* monoclinic Al7BN8 [Cm], phosphorus replacing nitrogen (PN), chemically ordered alloy, host site 2a with 1 B/3 Al coordination, d_avg = 1.83 Å, Δμ = 0 relative to the pure elements: rev-vdW-DF2 with HSE06 band edges (remark: not checked against measurements) ΔHf (EF = E_VBM + Eg/2) 4.17 eV, preferred defect charge q with the electron chemical potential at mid-gap 0.00 e